Simulation summary

Q: What does HISS give for the (11-20) surface plane of trigonal ordered Sc₀.₅In₀.₅N (P3m1) (3.6 Å thick)?
A: The computed minimum direct band gap is 2.865 eV.

Task: estimate the PBEsol result for the (010) surface plane of orthorhombic CdHg₄SeTe₄ (Imm2) (6.8 Å thick).
Answer: CBM depth below vacuum 4.36 eV

Q: What does HSE06 give for Se_S in trigonal BaSrS₂O₈ (P-3m1) (1 of 6 replaced)?
A: The unit-cell parameter a is 5.468 Å, the lattice parameter c is 8.061 Å, the mean dopant–neighbour distance over the 4 closest atoms is 1.633 Å and the relative change in volume per atom is 1.714 %.

Q: What does r²SCAN+D3(BJ)-ATM give for monoclinic ordered Sn₀.₃₇₅Ge₀.₃₇₅Si₀.₂₅ (Pm)?
A: The DOS within ~0.4 eV of EF is 0.043 states/eV per atom.